c-Si, substitutional As neighboring substitutional Zn (As_Si–Zn_Si), charge 0, spin 1/2, about Cs symmetry, nucleus: Si with 4 Si at 2.35 to 2.36 Å, 3.81 Å from the atom with the most spin, mean of 2 alike, the lower in isotropic coupling's size of 2 such
functional: PBEsol on HSE06 geometries
local spin population from Voronoi analysis: 0.014 electrons

amorphous InGaO_x (In/Ga = 1/1), O atom (bonded to 1 In and 2 Ga at 1.81 to 2.22 Å), quenched sample no. 4, free of defects
functional: LAK on r2SCAN geometries
remark: such values missed their lab check; a learned potential made the glass
¹⁷O NMR quadrupolar coupling parameter C_Q: 5.50 MHz